| Crystal | Space group | Case | Method | Remark | Net magnetic moment [μB per atom] |
|---|---|---|---|---|---|
| VSnO4 | Cmmm | - | HISS | - | 0.2 |
| Ni<sub>7</sub>Rh<sub>3</sub> | C2/m, #12 | - | DFT-r2SCAN | - | 0.9 |
| Mn2Ag2AsS6 | C2/m | (110) surface, 10.1 Å film | DFT-PBEsol | not the ground state | 0.5 |
| B<sub>4</sub>Mn<sub>2</sub>Mo | Immm, #71 | - | DFT-r2SCAN | - | 0.6 |